Calculated properties

At the DFT-PBEsol level, InLiO (#123) (remark: doubtful: it includes the strain energy of another functional's geometry) shows a ΔHf of -1.17 eV per atom.